When fluorine incorporated in place of oxygen in a low-density amorphous InGaZnO4 network (mass density 5.24 g/cm³) (site-averaged) is calculated with DD-PBE0 (remark: a learned potential made the glass; not checked against measurements; some of its traps are shallow in r2SCAN, and may ionise in a larger cell), the transition level ε(-/+) measured down from the CBM is 0.00 eV.

When Cl on O's site in amorphous Ga-Zn oxide (Ga:Zn = 1:5) (mean over sites) is calculated with DD-PBE0 (remark: a learned potential made the glass; not checked against measurements; some of its traps are shallow in r2SCAN, and may ionise in a larger cell), the transition level ε(-/+) measured down from the CBM is 0.09 eV.

We ran DD-PBE0 on oxygen interstitial (O_i) in a-In-Ga-Zn-O with In:Ga:Zn = 2:3:1 (site that relaxes to a peroxide ion in charge state 0, with one O bonded to Ga at 1.90 Å and In at 2.16 Å and the second O to Ga at 1.94 Å and Zn at 2.18 Å) (remark: a learned potential made the glass; not checked against measurements, and a related check on crystals missed; a single hole may be bound too weakly; one site in one model; includes a lasting rearrangement of the glass) and found that its transition level ε(-/0) measured down from the CBM is 1.30 eV, its transition level ε(2-/-) measured down from the CBM is 2.31 eV, its transition level ε(-/0) measured from the VBM is 2.31 eV and its transition level ε(2-/-) measured from the VBM is 1.30 eV.

When hydrogen interstitial (H_i) in amorphous Sn-Zn oxide with Sn:Zn = 1:1 (sample mean) is calculated with HSE06 (remark: a learned potential made the glass; not checked against measurements; the RPA puts such levels lower in energy; some of its traps are shallow in r2SCAN, and may ionise in a larger cell), the thermodynamic (+1/-1) level measured downwards from the conduction band minimum, with the site optimized separately for each charge state is -0.59 eV.

We ran HISS on a-In2O3 with interstitial O (site hosting a peroxo group at defect charge 0, one O bound to two In (2.21, 2.42 Å) and the other to three In (2.25, 2.32, 2.56 Å)) (remark: a learned potential made the glass; not checked against measurements, and a related check on crystals missed; one site in one model) and found that its transition level ε(2-/0) measured down from the CBM is 1.32 eV and its transition level ε(2-/0) measured from the VBM is 1.51 eV.